With r2SCAN, we obtain for I(i) in NiSi (Pnma) (I on the Si site with the host atom pushed off it, p(I2) = 1 bar, assuming no compound formation) (remark: not checked against measurements; the lowest interstitial has a host atom off its site, which may take a high barrier to reach; the small cell strains the interstitial, raising its energy) a log10 of the iodine solubility (atoms per host atom) at 100 °C of -98.5, a log10 of the iodine solubility (atoms per host atom) at 400 °C of -56.8 and a log10 of the iodine solubility (atoms per host atom) at 800 °C of -37.4.
With r2SCAN, we obtain for interstitial I in Pd (Fm-3m) (under 1 bar each of HI and H2, if no compound forms) (remark: not checked against measurements; run without spin, though r2SCAN would give the crystal moments; the small cell strains the interstitial, raising its energy) a log10 of the iodine solubility (atoms per host atom) at 100 °C of -62.8, a log10 of the iodine solubility (atoms per host atom) at 400 °C of -36.9 and a log10 of the iodine solubility (atoms per host atom) at 800 °C of -24.8.